DFT results

formula & symmetry & case & functional & remark & result \\
\hline
ordered In$_{0.5}$Al$_{1.5}$NAs & Cm & under an applied pressure of 3 GPa & DFT (LDA) & - & density of states N(E) averaged over approximately E$_F$ ± 0.2 eV 0.059 states/eV per atom \\
CMoNTa & P3m1 & (0001) biaxial strain, ε = +0.5% & DFT-r2SCAN & - & density of states N(E) averaged over approximately E$_F$ ± 0.4 eV 0.389 states/eV per atom; E$_{strain}$ 1.140 meV per atom; mean in-plane stress σ$_∥$ (positive = tensile) 3.506 GPa \\
AuBa$_2$BrS$_2$ & R-3m & - & BEEF-vdW & - & formation energy from the elements -1.74 eV atom⁻¹ \\
Ag$_4$Si$_2$Sr$_3$ & C2/m & - & PET-MAD-S 1.6 (machine-learned potential) & without LO-TO splitting & highest phonon wavenumber at q = 0 (without LO–TO splitting) 307 cm-1 \\
Cd$_4$HgSe$_5$TeZn & Cm & +3% strain along [001], no Poisson relaxation & DFT-HSE06 & - & computed energy gap 0.83 eV \\
MoN (molybdenum mononitride) & Pnma & -2.4% uniaxial deformation along [001] & DFT (LDA) & - & density of states N(E) averaged over approximately E$_F$ ± 0.2 eV 0.404 states/eV per atom \\
Al$_3$CoCu$_8$Ti$_4$ & P4/mmm & under an applied pressure of 8 GPa & DFT-r2SCAN & - & net magnetic moment μ 0.31 μ_B/atom \\
AgTa & P4/mmm & - & DFT (LDA) & - & density of states N(E) averaged over approximately E$_F$ ± 0.2 eV 0.875 states/eV per atom; ⟨v$_F$⟩ 5.707 10⁵ m/s \\